First-principles data

When RuTi2B2 (P4/mbm, No. 127) is calculated with r2SCAN+rVV10, the V/N is 11 A^3/atom. When Sc2MgGa (Fm-3m) is calculated with GGA-PBEsol, the V/N is 20 A^3/atom. When CdZnAg4Si2S4Se4 (P1, No. 1) is calculated with r2SCAN meta-GGA, the V/N is 23 A^3/atom. We ran PET-OMat-S (machine-learned potential) on La6SbTe3S2 (C2/m) and found that its V/N is 31 A^3/atom.